Calculated properties

interstitial O at the Σ7 (321)[-111] symmetric tilt grain boundary in CsCl-type RuAl, 1.0 solute atoms per nm² | DFT (PBEsol) (remark: not checked against measurements) | segregation energy from the same sort of site in bulk RuAl (negative if bound) (most stable site): -1.02 eV